Computed values

Within HSE06 hybrid DFT, tetragonal Zr8Cr intermetallic [I4/mmm, no. 139] is found to have an atomic volume of 22.0 Å^3/atom.